formula & case & method & remark & thermodynamic transition level ε(+1/0) referenced to the valence band maximum of monoclinic HfO2 [eV] \\
\hline
oxygen interstitial near the interface between monoclinic HfO2(001) and amorphous SiO2 & interface 2, 5.2 Å into a-SiO2, charge +1: bonded to 1 O + 2 Si, charge -2: bonded to 2 Si & TASK & one site in one model; one charge is only metastable; the same calculation in HSE06 missed its lab check & -0.87 \\